Calculated properties

When Pt₉Cr₂Ti [P4/mmm] is calculated with MACE-MPA-0 (machine-learned potential), the formation energy is -0.47 eV/atom.